First-principles data

monoclinic CuZnP₂O₇ in P2₁/c, No. 14 / r2SCAN / electron effective mass along b 5.1 mₑ / me* along a 24 mₑ
monoclinic Cs₃Nd₂ErSe₆ in C2/m, No. 12 / r2SCAN+rVV10 / electron effective mass along b 0.44 mₑ / me* along a 0.45 mₑ / effective mass of electrons along the ab-plane normal 0.60 mₑ
orthorhombic CsAlVF₆ in Imma, No. 74 / r2SCAN+U / me* along a 0.48 mₑ / electron effective mass along c 0.50 mₑ / electron effective mass along b 0.51 mₑ
orthorhombic KTl₂AgF₈ in Pmmm, No. 47 / r2SCAN / me* along a 0.44 mₑ / electron effective mass along c 0.44 mₑ / electron effective mass along b 0.75 mₑ
monoclinic NaLiYCl₅ in C2/c, No. 15 / r2SCAN+rVV10 / electron effective mass along a direction 7° from [001] 0.82 mₑ / electron mass in a direction 7° away from the perpendicular to the b–c plane 3.6 mₑ
hexagonal terbium indate in P6₃cm, No. 185 / r2SCAN / mn* parallel to the (001) plane 0.39 mₑ / electron effective mass along c 0.41 mₑ
rhombohedral Rb₂Pb(CO₃)₂ in R3̄m, No. 166 / r2SCAN / mn* parallel to the (001) plane 0.55 mₑ / electron effective mass along c 1.3 mₑ
trigonal RbDySnCl₆ in P312, No. 149 / r2SCAN+rVV10 / mn* parallel to the (001) plane 2.5 mₑ / electron effective mass along c 3.0 mₑ
CsRb2Tl3Cl6 in C2/m / r2SCAN+rVV10 / electron m* at 15° relative to [101] 0.46 mₑ / electron effective mass along b 0.47 mₑ / electron m* at 26° relative to [101̄] 0.64 mₑ
orthorhombic CsK₂PuO₅ in Immm, No. 71 / r2SCAN / me* along a 2.1 mₑ / electron effective mass along b 14 mₑ
orthorhombic CsRb₂PbBr₅ in Immm, No. 71 / r2SCAN+rVV10 / me* along a 0.099 mₑ / electron effective mass along b 3.7 mₑ
monoclinic LiP₄N₇ in C2/c, No. 15 / r2SCAN / electron mass in a direction 5° away from the perpendicular to the b–c plane 0.51 mₑ / electron effective mass along b 0.77 mₑ / electron effective mass along a direction 5° from [001] 1.4 mₑ